When AgIn<sub>3</sub>P<sub>2</sub>Se<sub>2</sub> in P-4m2 is calculated with OFR2, the V/N is 26.4 Å3/atom.

We ran DFT (LDA) on Ti<sub>5</sub>Pt<sub>3</sub> in Cmmm (remark: doubtful: it includes the strain energy of another functional's geometry) and found that its formation energy from the elements is -0.72 eV/atom.

We ran r²SCAN+D3(BJ)-ATM on CsGaSe<sub>2</sub> in C2/c and found that its orientationally averaged effective hole mass (harmonic average) is 1.540 mₑ.

When LiHfNO in Pmmn is calculated with HSE06+BSE, the index of refraction n at a wavelength of 589 nm accounting for electron-hole attraction is 2.495.